With HSE06, we obtain for KLiO (Cmce) a computed lowest direct bandgap of 4.01 eV, a mass density of 2.33 g/cm^3 and a formation energy ΔE_cp relative to the most competing phases of 7 meV per atom.
In experiments on TiB2 (C32, hexagonal, P6/mmm), the formation enthalpy is -71 kcal/mol. Calculations on TiB2 (I41/amd) with r²SCAN yield an E_form of -1.09 eV per atom.